| Crystal | Symmetry | Functional | Result |
|---|---|---|---|
| UCrP | P21/m | r2SCAN meta-GGA | magnitude of the spin contribution to the chromium magnetic moment in the presence of SOC 2.61 μ_B |
| CsNpOsO6 | Imma | r2SCAN meta-GGA | ⟨q$_{Bader}$⟩(Cs) 0.92 e; ⟨q$_{Bader}$⟩(Np) 2.82 e; ⟨q$_{Bader}$⟩(Os) 2.48 e; ⟨q$_{Bader}$⟩(O) -1.04 e |
| MnCmGeO5 | P-1 | r2SCAN+U shifted to the HSE06 gap | long-wavelength refractive index 2.03; clamped-ion dielectric permittivity ε(∞) 4.13; refractive index n (λ = 589 nm) 2.09; birefringence Δn at long wavelengths 0.152; double refraction for 589 nm light 0.181; Abbe number 25 |
| Mg5Pt6Ga | Immm | r2SCAN meta-GGA | hyperbolic bandwidth 0.00 eV; absorptive part ε$_2$ of the interband dielectric function averaged from 800 to 2500 nm 22 |
| Ru$_3$NbP$_2$ | Pmc2$_1$, #26 | r2SCAN meta-GGA | interband ε$_2$ at 3 eV 23; interband ε$_2$ at 5 eV 13 |
| NaPu(SO4)2 | I-4 | r2SCAN meta-GGA | mean atomic volume 11.7 A^3/atom |
| Ba3Sn2Ge4 | C2/m | r2SCAN meta-GGA | CIELAB lightness L* 74; a* value 1; b* value -2; CIELAB chroma C* 2 |
| Sn$_2$PdSc$_2$ | C2/m, #12 | HSE06 hybrid DFT | calculated E$_g$ 0.00 eV |
| OsBr$_6$F$_2$ | P2$_1$/c, #14 | r2SCAN+rVV10 | calculated minimum direct band gap 0.88 eV; calculated band gap including spin-orbit coupling 0.64 eV |
| Mo$_2$O$_{13}$P$_3$ | P2$_1$/c, #14 | HSE06 hybrid DFT | calculated minimum direct band gap 1.06 eV |
| Y$_5$Si$_2$Bi$_2$ | Cmce, #64 | r2SCAN+rVV10 | absorptive part ε$_2$ of the interband dielectric function averaged from 800 to 2500 nm 18 |
| CuPdSc | Cmcm, #63 | r2SCAN meta-GGA | magnitude of C$_Q$(Pd) 126 MHz; Pd NQR frequency ν$_{NQR}$ (highest line) 36.5 MHz; EFG V$_{zz}$ (Cu) 4.98 ×10²¹ V/m²; EFG asymmetry (Cu) 0.03; magnitude of C$_Q$(Cu) 26.5 MHz; Cu NQR frequency ν$_{NQR}$ (highest line) 13.2 MHz |
| CuLi$_2$SiO$_4$ | I-42m, #121 | r2SCAN meta-GGA | Si–O nearest-neighbor distance 1.63 angstrom; Li–O nearest-neighbor distance 1.94 angstrom; Cu–O nearest-neighbor distance 1.97 angstrom |
| CoCrP$_2$ | P2$_1$/m, #11 | r2SCAN meta-GGA | ⟨q$_{Bader}$⟩(Cr) 1.03 e; ⟨q$_{Bader}$⟩(Co) 0.22 e; ⟨q$_{Bader}$⟩(P) -0.62 e |
| SrI$_2$O$_6$ | P-1, #2 | r2SCAN shifted to the HSE06 gap | long-wavelength refractive index 1.92; clamped-ion dielectric permittivity ε(∞) 3.69; refractive index n (λ = 589 nm) 1.96; birefringence Δn at long wavelengths 0.101; double refraction for 589 nm light 0.108; Abbe number 30 |
| Na2AgNbSe4 | I-42m | r2SCAN meta-GGA | convex hull distance ΔE$_{hull}$ 38 meV/atom; cohesive energy per atom 3.60 eV/atom; volumetric mass density 4.78 g/cm3 |